First-principles data

1. monoclinic KTlTeSe4 (Cm), neutral Te monovacancy (V_Te), 28-atom cell, from the pure elements: revTPSS (remark: doubtful: it includes the strain energy of another functional's geometry) defect formation energy 1.35 eV
2. GeSiCSn (Pm), neutral C vacancy (next to 1 Si), 32-atom cell, from the pure elements: r2SCAN defect formation energy -0.01 eV
3. tetragonal intermetallic Ti9InAl2 (P4/mmm), neutral Al monovacancy (V_Al), 24-atom cell, from the pure elements: MS-B86bl (remark: doubtful: it includes the strain energy of another functional's geometry) defect formation energy 3.68 eV
4. Mg3Cd2HgTe6 (P3m1), neutral Hg vacancy, 48-atom cell, from the pure elements: PBEsol defect formation energy 1.93 eV
5. monoclinic yttrium scandium indium nitride Y3Sc4InN8 (Cm), neutral Sc on the Y site (Sc_Y) (site 1 of 3), 32-atom cell, from the pure elements: r2SCAN defect formation energy -0.45 eV
6. orthorhombic ordered La2AsTe0.5S0.5 (Imma), neutral La monovacancy (V_La) (next to 3 As, 1 S and 2 Te), 32-atom cell, from the pure elements: PBEsol defect formation energy 3.47 eV
7. monoclinic Ge5Si4C (Cm), neutral Si monovacancy (V_Si) (site 3 of 4), 30-atom cell, from the pure elements: r2SCAN defect formation energy 0.88 eV
8. monoclinic intermetallic CaNi4Au8 (C2/m), neutral interstitial Au (Au_i), 26-atom cell, from the pure elements: BEEF-vdW (remark: doubtful: it includes the strain energy of another functional's geometry) defect formation energy 3.19 eV
9. orthorhombic ordered Sn0.5Ge0.5Te (Fdd2), neutral Sn on the Ge site (Sn_Ge), 32-atom cell, from the pure elements: MACE-MPA-0 (machine-learned potential) defect formation energy -0.36 eV
10. hexagonal intermetallic AuCu2 (P63/mmc), neutral Cu monovacancy (V_Cu) (6-fold site), 36-atom cell, Cu-rich: BEEF-vdW (remark: doubtful: it includes the strain energy of another functional's geometry) defect formation energy -0.02 eV
11. monoclinic lanthanum bismuth oxide LaBiO3 (P21/c), neutral interstitial O (O_i), 40-atom cell, from the pure elements: PBEsol defect formation energy 0.00 eV
12. ordered SnTe0.25S1.75, neutral S monovacancy (V_S) (site 3 of 3) in a sheet, 36-atom cell, from the pure elements: AM05 (remark: doubtful: it includes the strain energy of another functional's geometry) defect formation energy 1.92 eV
13. monoclinic TeSe2 (C2), neutral O interstitial (O_i), 24-atom cell, Te-rich: r²SCAN+D3(BJ) defect formation energy -0.25 eV
14. hexagonal hafnium telluride HfTe (P-6m2), neutral interstitial Hf (Hf_i), 36-atom cell, Te-rich: PBEsol defect formation energy 7.15 eV
15. Na2Ti6O13 (C2/m), neutral O vacancy (site 1 of 7), 42-atom cell, from the pure elements: SevenNet-0 (machine-learned potential) defect formation energy 4.84 eV
16. orthorhombic ordered Hg0.5Zn0.5Se (Pmn21), neutral interstitial Se (Se_i), 32-atom cell, from the pure elements: r2SCAN defect formation energy 1.64 eV
17. trigonal lanthanum gallium germanide LaGa2Ge2 (P-3m1), neutral interstitial Ge (Ge_i), 30-atom cell, from the pure elements: r2SCAN defect formation energy 1.31 eV
18. monoclinic intermetallic CoPtNi3Al3 (Pm), neutral Al monovacancy (V_Al) (site 2 of 3), 24-atom cell, from the pure elements: PBEsol defect formation energy 3.17 eV
19. trigonal ordered GaTe0.125Se0.625S0.25 (P3m1), neutral Se monovacancy (V_Se) (site 1 of 5), 48-atom cell, from the pure elements: LDA (remark: doubtful: it includes the strain energy of another functional's geometry) defect formation energy 2.86 eV
20. trigonal intermetallic BaGaAl (P3m1), neutral Al monovacancy (V_Al), 54-atom cell, from the pure elements: r²SCAN+SOC (remark: doubtful: it includes the strain energy of another functional's geometry) defect formation energy 1.38 eV
21. cubic nickel copper oxide Ni3CuO (Pm-3m), neutral Ni on the Cu site (Ni_Cu), 40-atom cell, from the pure elements: r2SCAN (remark: doubtful) defect formation energy 0.39 eV
22. monoclinic calcium platinum silicide Ca3Pt4Si2 (C2/m), neutral Pt monovacancy (V_Pt) (3-fold site), 27-atom cell, from the pure elements: LDA (remark: doubtful: it includes the strain energy of another functional's geometry) defect formation energy 2.24 eV
23. TaNb14Mo (P4/mmm), neutral N interstitial, 32-atom cell, from the pure elements: PBEsol defect formation energy -2.73 eV
24. monoclinic YC (yttrium monocarbide) (C2/m), neutral Y monovacancy (V_Y) (5-fold site), 24-atom cell, C-rich: PET-OMat-S (machine-learned potential) defect formation energy 2.28 eV